## low-density amorphous InGaZnO4 (5.53 g/cm³), Zn atom (bonded to 3 O and 1 H; to 4 O without the defect; 1.72 Å from the defect) at an O vacancy holding one H (charge -1; as H on metal; the missing O was bonded to 1 In, 1 Ga and 2 Zn; nearest metals Ga at 1.9 Å, Zn at 2.0 Å, In at 2.2 Å, Zn at 2.7 Å and Ga at 3.5 Å)
HSE06 on r2SCAN geometries results
remark: such values missed their lab check; a learned potential made the glass; it may ionize in a larger cell; metals trap two of the electrons, and in HSE06 such forms are almost never as stable as charge +1; the sign means little, as η is near 1
⁶⁷Zn quadrupole coupling constant (C_Q): 17.3 MHz

## densified form of amorphous SiO2, reaction Si-O + HF → Si-F + H-O of one molecule with one Si-O bond, attack at the Si of one SiO4 unit, 1.63 Å bond taken as typical, leaving O shared by 2 Si with a bridging angle of 131°
PBE0-D3(BJ) on r2SCAN+rVV10 geometries results
remark: the glass is a bond-switching model
calculated Γ-point band gap of the cell before the molecule is introduced: 8.19 eV
calculated supercell band gap at Γ with the unreacted molecule nearby: 8.19 eV
calculated zone-centre energy gap of the cell at the product geometry: 8.16 eV

## diamond cubic silicon (Fd-3m, No. 227), complex formed by tellurium on a lattice site and nitrogen in an interstitial position, charge +1, atom: Te with 4 Si at 2.56 to 2.99 Å, part of the defect
HSE06 ΔSCF on r2SCAN geometries results
remark: such values missed their lab check, which had only other elements; one k-point can split like atoms by about 0.3 eV
Te 3d XPS chemical shift vs. Te on the Si site (q = +2): -0.95 eV

## Ru(cyclo[CH2CHCHCHCHCH])(PhEt) adsorbed on Ru(0001), PhEt: ethylbenzene
rev-vdW-DF2 results
net Bader charge of the adsorbate: -0.67 e
work function shift on adsorption at 1 adsorbate per 1.59 nm²: -1.41 eV
top harmonic vibrational frequency of the adsorbed species: 3074 1/cm

## hydroxylated (-111) surface of monoclinic ZrO2 with 4.5 bridging OH groups per nm², band of the antisymmetric C-H stretch of CH3 bonded to Si (6 modes per cell) at the reacting site after the step O-H* + SiMe3(NMe2) → O-SiMe3* + HNMe2, in-plane cell area of 1.3 nm²
r2SCAN+rVV10 results
remark: such values missed their lab check in r2SCAN+rVV10; the product may have lower forms
mean harmonic wavenumber weighted by IR intensity: 3089 1/cm
0→1 transition wavenumber (Morse oscillator estimate): 2961 1/cm
harmonic freq. (deuterated, H → D): 2284 1/cm

## Cp-covered Mo(321), in-plane cell area 1.67 nm²
RPBE//rev-vdW-DF2 results
remark: not checked against measurements
E_form per adsorbate (mean, 0.6 nm⁻², reference states CH4(g), H2(g)): 4.65 eV
E_form per adsorbate (mean, 1.2 nm⁻², reference states CH4(g), H2(g)): 4.93 eV
E_form per adsorbate (mean, 1.8 nm⁻², reference states CH4(g), H2(g)): 5.04 eV
E_form per adsorbate (mean, 2.4 nm⁻², reference states CH4(g), H2(g)): 5.09 eV
E_form per adsorbate (mean, 3.0 nm⁻², reference states CH4(g), H2(g)): 5.34 eV
E_form per adsorbate (mean, 3.6 nm⁻², reference states CH4(g), H2(g)): 5.84 eV

## Si-H scission by HCl (aq., Si(SiH3)3-H cluster for Si), reactants plus 3 explicit H2O, preformed etchant complex conc. 1 M, direct non-adduct route
PBE0-D3(BJ)/SMD//B3LYP-D4 results
remark: this method missed its lab check
relative Gibbs energy of the pre-reactive complex (25 °C, separated reactants as zero): 31.3 kJ/mol
G(TS) − ΣG(isolated reactants) at 25 °C for Si–Cl formation and Si–H scission with H transfer: 97.3 kJ/mol
ΔG_PC relative to isolated reactants (T = 25 °C): 6.5 kJ/mol

## gas-phase dissociation Mg(NEtMe)(OH) → Mg(OH) + NEtMe
r2SCAN-D4//ωB97X-D3(BJ) results
remark: not checked against measurements
BDE(0 K): 2.64 eV

## monoclinic hafnium oxide (P21/c, No. 14), substitutional copper impurity at the hafnium site, charge -1, spin 1, about C1 symmetry, nucleus: Hf with 7 O at 2.03 to 2.26 Å, 3.79 Å from the atom with the most spin
PBEsol on HSE06 geometries results
remark: the ground state is unsure
spin density integrated over the atom's Voronoi cell: 0.008 electrons

## pristine Rh(111), O atom (bonded to H and C, and to Rh of the surface; donating an H bond to O) of intact adsorbed acetylacetone (enol), areal coverage of 1.01 per square nanometer
r2SCAN on r2SCAN+rVV10 geometries results
ground-state Bader charge of O: -1.18 e
Bader charge on O in the core-hole state, including the charge of the hole: -0.78 e
increase in the adsorbate's Bader electron population with the core hole (an overestimate of the charge transfer): 0.66

## interstitial Fe in amorphous SiO2, lowest-energy site per supercell, averaged over supercells
HSE06 on r2SCAN geometries results
remark: not checked against measurements; a learned potential made the glass; inside a band
(3+/2+) CTL above the VBM: -0.59 eV